Formula, Space group, Case, Theory, Remark, Result
BaRuIn3, Pm-3m, "neutral Ru vacancy, 40-atom cell", r2SCAN meta-GGA, -, mean outward displacement of first-shell atoms from the defect site -0.256 Å; maximum atomic displacement in the host lattice 0.256 Å
scandium titanium nitride (ScTiN), "Pnma, #62", -, MS-PBEl, -, "near-Fermi-level density of states (DOS, window half-width ≈ 0.4 eV) 0.722 states/eV per atom"
ZrSn2S4Se2, "C2/m, #12", "2D form, layer count 2", r²SCAN+D3(BJ), -, reciprocal of the direction-averaged inverse hole effective mass 0.485 m₀
Sc2IrAg intermetallic, "Fm-3m, #225", "neutral Sc vacancy, relative to the pure elements, supercell of 32 atoms", GGA-PBEsol, doubtful, energy of formation 2.9 eV
zirconium gallium nitride (Zr2GaN), "R3m, #160", "(11-20) face, thickness t = 6.4 Å", r²SCAN+SOC, -, WF 3.1 eV
Y4IrIn intermetallic, "F-43m, #216", -, HSE06 hybrid DFT, -, E_form -0.7 eV per atom
calcium lead sulfide (CaPb4S5), "Immm, #71", "(010) face, thickness t = 8.8 Å", GGA-PBEsol, -, theoretical band gap 1.0 eV
AlSbO4, Pnc2, -, SevenNet-l3i5 (machine-learned potential), -, average volume per atom 10 Å³/atom